Calculated properties

[PBEsol ΔSCF on r²SCAN+rVV10 geometries] bare Rh(111), surface Rh atom (bonded to 9 Rh, and to 2 C of the adsorbate; 0.2 Å above the adsorbate-free surface's top heavy atom; one of 2 alike) beside reacted MgCp2 (split into C5H5Mg (on Rh) and C5H5 (on Rh)), coverage 1.01 per nm² (remark: its lab check passed, but had no case like this; other products may be lower): binding energy of the Rh 3d5/2 photoemission line (zero at the Fermi level, calibrated using one measured line) = 307.11 eV, Rh 3d5/2 BE shift from the substrate signal = -0.11 eV